With r2SCAN on r2SCAN+rVV10 geometries, we obtain for reacted EtSH (split into C2H5S (on Zn) and H (on O)) on bare wurtzite ZnO(10-10) (coverage 0.75 per nm²) (remark: other products may be lower) an adsorbate-induced VL shift vs. the surface before adsorption of -0.18 eV.
With r2SCAN on r2SCAN+rVV10 geometries, we obtain for reacted WCl5 (split into Cl3W (on Si) and 2 × Cl (on Si)) on unpassivated silicon (100) in the p(2×2) tilted-dimer structure (adsorbate coverage of 0.85 per nm²) (remark: other products may be lower) an adsorbate-induced VL shift vs. the surface before adsorption of 0.17 eV.